Computed values

Crystal	Space group	Method	Mean atomic volume [Å3/atom]
Al4 Ca3 Sn2	P-62m	r2SCAN	24
Hf2 N4 Ni1 Sr1	Cmcm	r2SCAN	13
Rh2 Si1 Y1	P6_3/mmc	r2SCAN	17
Ba3 Bi2 Pd4	C2/m	r2SCAN+rVV10	28
F4 Tl2 V1	I4/mmm	r2SCAN+U	17
Co3 Li1 Na4 O8	C2/m	r2SCAN+U	9
H2 Po1 Sr2	I4/mmm	r2SCAN	24
Ir1 Rh1 Si4 Y2	Amm2	r2SCAN	18
Ta1 Ti1 W6	P4/mmm	r2SCAN	16
In1 Pd4	C2/m	r2SCAN	16
Na4AuSn	Fmmm	r2SCAN	25
Cr1 K2 Li1 Se4	Fddd	r2SCAN+rVV10	27
C15H14AuCl2NS2	C2/c	r2SCAN+rVV10	11
Al1 Hf2 Ru4 Sc1	R-3m	r2SCAN	16
Nb4 Ta3 V1	P4/mmm	r2SCAN	18
Cu1 La1 Zn3	Cmcm	r2SCAN	19
Bi2 Pd1 Sr2	C2/m	r2SCAN+rVV10	30
Ni1 Rh1 Si2 Sr1	I-4m2	r2SCAN	17
Fe1 Na2 S4 Sn1	I-4	r2SCAN+rVV10	24
N3 O9 Sc1	P2_1/c	r2SCAN+rVV10	11
Ca6Zn5Al	Cmmm	r2SCAN	25
Al1 Bi3 O11 Sb2	Pc	r2SCAN	12
Y2Zn2Te	P-6m2	r2SCAN	24
Mg2 Sc3 Zr1	P4/mmm	r2SCAN	24